Simulation summary

When an In atom (neighbours O at 2.03, 2.08, 2.10 and 2.44 Å; H at 1.78 Å; nearest metal Zn at 2.90 Å; 1.78 Å from the defect) at an O vacancy holding one H (charge +1; as H on metal; the missing O was bonded to 1 In, 1 Ga and 1 Zn; nearest metals Zn at 1.8 Å, Ga at 2.2 Å, In at 2.2 Å, Ga at 3.2 Å and Zn at 3.7 Å) in amorphous InGaZnO4 of low density (4.75 g/cm³) is calculated with HSE06 on r2SCAN geometries (remark: such values missed their lab check, which had only other elements; a learned potential made the glass), the quadrupole coupling constant C_Q of ¹¹⁵In is -245 MHz and the η (EFG) is 0.52.

When gaseous Mo(iPrCp) (name: (isopropylcyclopentadienyl)molybdenum) is calculated with ωB97M-V without VV10//ωB97X-D3(BJ), the permanent dipole moment is 1.18 D.